At the PBEsol level, zinc blende AlN co-doped with 4.17% Sr and 4.17% Sn on the cation sites (fully relaxed, single Al₄₄Sr₂Sn₂N₄₈ SQS) (remark: not checked against measurements) shows an energy relative to the wurtzite phase of 57.7 meV per formula unit.
At the transition-state theory on ωB97M-V//r2SCAN+rVV10 level, the reaction Ru(cymene)(chd·H)* + H2 → RuH(cymene)* + chd·H2 on methylated amorphous SiO2 (a model of SiOCH), with 2.8 Si-CH3 and 1.4 OH per nm², carrying the product of O-H* + Ru(cymene)(chd) → O-Ru(cymene)(chd·H)* (1.45 nm² cell, gas at 10 Pa) (remark: not checked against measurements; one patch of a glass that a learned potential made; the slab may have a lower form) shows a log10 of the rate constant of desorption of the gaseous product in s⁻¹ (250 °C) of 12.9.
According to transition-state theory on rev-vdW-DF2//r2SCAN+rVV10, MoO2Cl2 adsorbed on a full inhibitor layer of 3-hexyne (bound by hexyne + H* → C6H11*; 2.7 per nm²), less one molecule per cell, on amorphous TiO₂ surface bearing 4.1 OH groups per nm² (1.46 nm² supercell, gas pressure 10 Pa) (remark: not checked against measurements; one patch of a glass that a learned potential made; with estimated vibrations) has a log10 of the equilibrium fractional coverage by the intact molecule, ignoring reactions (400 °C) of -8.0.
According to optB88-vdW//rev-vdW-DF2, an adlayer of C₆H₆ on Al-terminated γ-TiAl(110) (A = 1.83 nm²) (remark: not checked against measurements; at best metastable in rev-vdW-DF2; a forced packing, past saturation; the program warned about an electronic state) has a mean adsorption energy per adsorbate (negative if bound) (4.4 per nm²) of 1.31 eV.
According to r2SCAN+rVV10, MoOCl₄ precursor or reactant on an unpassivated α-MoO₃(010) surface (intact molecule, surface coverage 0.77 nm^-2) has a deformation energy of the surface of 0.04 eV, a deformation energy of the adsorbate of 0.07 eV, an interaction energy of the deformed adsorbate and surface of -0.86 eV, a nonlocal dispersion term of the adsorption energy of -0.44 eV, a zero-point energy change on adsorption of 0.02 eV and a highest harmonic wavenumber of the adsorbate of 1054 cm-1.
At the spin-polarized r2SCAN+rVV10 on geometries relaxed without spin level, a short-circuited LaNiO₃/BaTiO₃/LaNiO₃ (001) capacitor with a tetragonal P4mm film and NiO₂-terminated electrodes (17 cation layers, BaO-terminated, cubic perovskite LaNiO₃ strained to match the film, abrupt interfaces, single domain) (remark: the same calculation in r2SCAN+rVV10 missed its lab check; sensitive to spin; a band edge is near the Fermi level in r2SCAN+rVV10, so carriers may spill into the film; includes any change in the interface's bonding) shows a change in the electron barrier on polarization switching (pointing away from the electrode minus toward it) of 0.76 eV.
At the harmonic transition-state theory on r2SCAN+rVV10//rev-vdW-DF2 level, the reaction AlCpI* → AlI* + (Cp)* on Al-terminated Al3Ta(110) (remark: the same calculation in rev-vdW-DF2 missed its lab check on barriers; the surface itself rearranges) shows a log10 of the backward rate constant in s⁻¹ (300 °C, per site at unit coverages) of 11.0.
According to r2SCAN+rVV10//rev-vdW-DF2, CH₃CH₂I adsorbed on the (0001) face of ruthenium with an existing adlayer of 1.9 EtCp/nm² (A = 1.59 nm²) (remark: the same calculation in rev-vdW-DF2 missed its lab check on clean surfaces) has an adsorption energy (negative if bound) of -1.38 eV.